Calculated properties

Within r2SCAN, Ba5Pb3 in I4/mcm is found to have a Ba 5p orbital occupancy per atom of 6.0, a barycentre of the filled part of the Ba 5p band referenced to the Fermi energy of -14.32 eV, a Pb 6s orbital occupancy per atom of 1.8, a barycentre of the filled part of the Pb 6s band referenced to the Fermi energy of -7.88 eV, a Pb 6p orbital occupancy per atom of 4.1 and a barycentre of the filled part of the Pb 6p band referenced to the Fermi energy of -1.04 eV.
Within r2SCAN+rVV10, GdRhI in P-3m1 is found to have an I 5p orbital occupancy per atom of 5.3 and a barycentre of the filled part of the I 5p band referenced to the Fermi energy of -3.53 eV.
Within r2SCAN, ScMnCu₄In₂ in P4/mmm is found to have an In 5s orbital occupancy per atom of 1.3, a barycentre of the filled part of the In 5s band referenced to the Fermi energy of -6.51 eV, an In 5p orbital occupancy per atom of 3.0 and a barycentre of the filled part of the In 5p band referenced to the Fermi energy of -3.19 eV.
Within r2SCAN, Ba₂Ag₃Ga₅ in P4̄m2 is found to have a Ba 5p orbital occupancy per atom of 5.9, a barycentre of the filled part of the Ba 5p band referenced to the Fermi energy of -13.68 eV, an Ag 4d orbital occupancy per atom of 9.8, a barycentre of the filled part of the Ag 4d band referenced to the Fermi energy of -5.02 eV, a Ga 4s orbital occupancy per atom of 1.3 and a barycentre of the filled part of the Ga 4s band referenced to the Fermi energy of -6.00 eV.
Within r2SCAN+rVV10, RbAg2OsBr8 in P-1 is found to have a Br 4p orbital occupancy per atom of 5.4 and a barycentre of the filled part of the Br 4p band referenced to the Fermi energy of -2.72 eV.
La3AgAl3 in C2/m was studied in r2SCAN, where its La 5d orbital occupancy per atom equals 2.3, its barycentre of the filled part of the La 5d band referenced to the Fermi energy equals -1.56 eV, its La 4f orbital occupancy per atom equals 0.1, its barycentre of the filled part of the La 4f band referenced to the Fermi energy equals -1.08 eV, its Ag 4d orbital occupancy per atom equals 9.7 and its barycentre of the filled part of the Ag 4d band referenced to the Fermi energy equals -5.27 eV.
Ba₂LaF₇ in P2₁/c was studied in r2SCAN, where its Ba 5p orbital occupancy per atom equals 5.9, its Ba 5p-band center vs. VBM (occupied states) equals -8.27 eV, its La 5d orbital occupancy per atom equals 0.9, its La 5d-band center vs. VBM (occupied states) equals -1.79 eV, its La 4f orbital occupancy per atom equals 0.2 and its La 4f-band center vs. VBM (occupied states) equals -1.10 eV.
Within r2SCAN, Fr₂SrP₂O₇ in C2/c is found to have a P 3p orbital occupancy per atom of 1.1, a P 3p-band center vs. VBM (occupied states) of -4.71 eV, an O 2p orbital occupancy per atom of 5.1 and an O 2p-band center vs. VBM (occupied states) of -2.28 eV.
Within r2SCAN, VFeRuSi in F-43m is found to have a V 3d orbital occupancy per atom of 3.9, a barycentre of the filled part of the V 3d band referenced to the Fermi energy of -2.86 eV, a Fe 3d orbital occupancy per atom of 6.9, a barycentre of the filled part of the Fe 3d band referenced to the Fermi energy of -2.35 eV, a Ru 4d orbital occupancy per atom of 7.5 and a barycentre of the filled part of the Ru 4d band referenced to the Fermi energy of -3.58 eV.
Within r2SCAN, La3Ag2Zn2Si4 in Immm is found to have a Zn 3d orbital occupancy per atom of 9.9, a barycentre of the filled part of the Zn 3d band referenced to the Fermi energy of -7.91 eV, a Si 3p orbital occupancy per atom of 3.3 and a barycentre of the filled part of the Si 3p band referenced to the Fermi energy of -2.84 eV.
inverse Heusler TiFe₂Co was studied in r2SCAN, where its Ti 3d orbital occupancy per atom equals 3.0, its barycentre of the filled part of the Ti 3d band referenced to the Fermi energy equals -2.35 eV, its Fe 3d orbital occupancy per atom equals 6.8, its barycentre of the filled part of the Fe 3d band referenced to the Fermi energy equals -2.45 eV, its Co 3d orbital occupancy per atom equals 7.8 and its barycentre of the filled part of the Co 3d band referenced to the Fermi energy equals -2.52 eV.
Within r2SCAN, Rh3BiH in Pm-3m is found to have a Rh 4d orbital occupancy per atom of 8.4, a barycentre of the filled part of the Rh 4d band referenced to the Fermi energy of -2.61 eV, a Bi 6s orbital occupancy per atom of 1.7, a barycentre of the filled part of the Bi 6s band referenced to the Fermi energy of -12.00 eV, a Bi 6p orbital occupancy per atom of 2.9 and a barycentre of the filled part of the Bi 6p band referenced to the Fermi energy of -5.01 eV.
C₁₃H₁₃N₃O₅ in P1̄ was studied in r2SCAN+rVV10, where its C 2p orbital occupancy per atom equals 2.7, its C 2p-band center vs. VBM (occupied states) equals -5.29 eV, its H 1s orbital occupancy per atom equals 0.6, its H 1s-band center vs. VBM (occupied states) equals -6.26 eV, its O 2p orbital occupancy per atom equals 4.5 and its O 2p-band center vs. VBM (occupied states) equals -4.54 eV.
WMoSn in I4/mmm was studied in r2SCAN, where its W 5d orbital occupancy per atom equals 4.8, its barycentre of the filled part of the W 5d band referenced to the Fermi energy equals -3.11 eV, its Mo 4d orbital occupancy per atom equals 5.4, its barycentre of the filled part of the Mo 4d band referenced to the Fermi energy equals -2.56 eV, its Sn 5s orbital occupancy per atom equals 1.3 and its barycentre of the filled part of the Sn 5s band referenced to the Fermi energy equals -8.11 eV.
RbAc(SeO₃)₂ in Cc was studied in r2SCAN, where its Se 4p orbital occupancy per atom equals 2.1, its Se 4p-band center vs. VBM (occupied states) equals -4.47 eV, its O 2p orbital occupancy per atom equals 4.8 and its O 2p-band center vs. VBM (occupied states) equals -2.16 eV.
Within r2SCAN, Cu₃Ag in Cmmm is found to have a Cu 3d orbital occupancy per atom of 9.8, a barycentre of the filled part of the Cu 3d band referenced to the Fermi energy of -2.78 eV, an Ag 4d orbital occupancy per atom of 9.8 and a barycentre of the filled part of the Ag 4d band referenced to the Fermi energy of -5.32 eV.